Simulation summary

* Ag3TiF7 (space group R3m), Sb substituting for Ti, 1 in 4: optB88-vdW (remark: doubtful: it includes the strain energy of another functional's geometry) substitutional energy 7.66 eV
* MgNb2S4 (magnesium niobium sulfide) (space group Pnnm), (001) facet, 8.4 Å film: HSE06 E_vac − E_CBM 4.04 eV
* ordered AgTe1.5S0.5(010) (space group Cc), 18.1 Å film: WC WF 4.24 eV
* NiSi (nickel monosilicide) (space group Pmmn), Ga incorporated on the Ni sublattice, 1 in 16: N12 density of states within about 0.4 eV of the Fermi energy 0.365 states/eV per atom
* MoO2Cl2 (molybdenum dioxydichloride), F incorporated on the O sublattice (site 2 of 2) in a sheet, 1 in 8: r2SCAN+rVV10 E_vac − E_VBM 6.62 eV
* Pd3B (palladium boride) (space group Pnma), Ag incorporated on the Pd sublattice (14-fold site), 4.17% Ag: HSEsol density of states within about 0.4 eV of the Fermi energy 0.269 states/eV per atom
* CaF2 (space group Fm-3m), (311) surface, 16.3 Å film: GGA-PBEsol E_vac − E_CBM 1.43 eV
* In2TiF6 (indium titanium fluoride) (space group C2/m), (010) facet, 3.8 Å film: HSEsol E_vac − E_CBM 3.61 eV
* ZnBi2MnO6 (space group R3), neutral Zn-on-Bi antisite (site 1 of 2), 30-atom cell: r²SCAN total magnetization of the cell 8 Bohr magnetons, maximum atom-resolved spin moment 2.626 Bohr magnetons
* YTaAl intermetallic (space group P4/nmm), (100) facet, 10.1 Å film: r²SCAN calculated band-gap energy 0.00 eV
* Ni2AgSn4 intermetallic (space group R-3m), (10-11) facet, 10.9 Å film: HSE12s calculated band-gap energy 0.00 eV
* TaS2 (tantalum(IV) sulfide) (space group R-3m), Sb incorporated on the Ta sublattice, 1 in 8: optB88-vdW (remark: doubtful: it includes the strain energy of another functional's geometry) substitutional energy 3.51 eV